Calculated properties

Q: What does DLPNO-CCSD(T)/CBS//B3LYP-D4 plus ωB97M-V/SMD solvation give for the aqueous oxidation of the Si-Si bond of SiH2(OH)-Si(OH)3 (a cluster model of silicon) by H2O2 (3 further explicit waters, etchant at 1 mol/L, multistep oxidation) (remark: this method missed its lab check; the change with temperature is unreliable)?
A: The log10 of the Eyring rate constant per bond (s⁻¹) at 80 °C and 1 M etchant is -2.8.

Task: estimate the PBEsol ΔSCF on r2SCAN+rVV10 geometries result for a C atom (in C2H7HfO3; bonded to 3 H and O; one of 2 alike) of the adsorbed product of the step O-Hf(OMe)3* + H2O → O-Hf(OH)(OMe)2* + MeOH (earlier: Hf(OMe)4 monomer binds at O-H and loses OMe as MeOH) on α-cristobalite SiO2(101) slab with single (Q3) silanols at a coverage of 4.9 nm⁻² (coverage = 0.61/nm2) (remark: its lab check passed, but had no case like this; the product may have lower forms).
Answer: binding energy Eb of the carbon 1s level with respect to the vacuum level of the surface without adsorbates (calibrated to one measured line) 291.83 eV

Q: What does rev-vdW-DF2//r2SCAN+rVV10 give for the removal of one surface atom as SiF4(g) on Si(100)-(2×1), with one H on each dimer atom, after replacing 3.4 H per nm² by F (1.18 nm² cell) (remark: not checked against measurements; an upper bound)?
A: The minimum removal energy over the sites sampled, any ligands coming from the surface is 4.79 eV.

Task: estimate the HSE06 on r2SCAN geometries result for an H atom (of a hydroxyl; nearest O at 0.969 and 2.31 Å; its O has Ga at 1.83 Å (which has 4 O)) at interstitial H (charge -1; as a hydroxyl; nearest metals Ga at 2.3 Å, Ga at 2.8 Å, In at 3.3 Å, In at 3.3 Å and In at 3.6 Å) in InGaZnO4 (amorphous, quench rate = 270 K/ps) (remark: such values missed their lab check, which had only other elements; a learned potential made the glass; metals trap two of the electrons, and in HSE06 such forms are almost never as stable as charge +1).
Answer: ²H quadrupole coupling constant C_Q 0.298 MHz and quadrupolar asymmetry parameter ηQ 0.05

Task: estimate the LC-ωPBE-D3(BJ)/SMD//B3LYP-D4 result for the aqueous cleavage of the Si-N bond of Si(NH2)3-N(SiH3)2 (a cluster model of silicon nitride) by HF with H3O⁺ (3 further explicit waters, etchant at 1 mol/L, its parts already together, an alternative to the lowest path found, associative path) (remark: this method missed its lab check; ωB97M-V's Si-N barriers are far below those from measured etch rates).
Answer: Gibbs energy of activation at 25 °C taken as the largest increase from the reactants or any preceding minimum 82.0 kJ/mol

Task: estimate the hybrid DFT (HSE06) result for Ti2Rh (space group #139) (remark: not checked against measurements).
Answer: total Fermi surface area, summed over both spins 19.6 Å⁻², Fermi velocity averaged over the Fermi surface 5.85 ×10⁵ m/s and density of states at the Fermi level 0.317 states/(eV atom)

Task: estimate the hybrid DFT (HSE06) result for w-ZnO with 12.5% La and 6.25% compensating vacancies on the cation sublattice (stress-free, Zn39La6O48 SQS supercell, one configuration, monodomain) (remark: the same calculation in r2SCAN+rVV10 missed its lab check; uncertain, as one strain is very soft).
Answer: piezoelectric coefficient d33 12.5 pm/V, piezoelectric coefficient d31 -5.9 pm/V and piezoelectric coefficient d15 -12.7 pm/V

Task: estimate the hybrid DFT (HSE06) result for an O vacancy with added NH near the interface of amorphous SiO2 on amorphous InGaZnO4 (3.3 Å into the amorphous InGaZnO4 from interface 1) (remark: one site in one model; a metastable level; the passivant doesn't stay bonded at the defect; includes a wider rearrangement of the stack; an unsure charge correction; this method missed its lab check).
Answer: thermodynamic charge-state transition energy (+4/+3) measured from the valence band top of amorphous InGaZnO4 1.53 eV and thermodynamic charge-state transition energy (+3/+2) measured from the valence band top of amorphous InGaZnO4 1.35 eV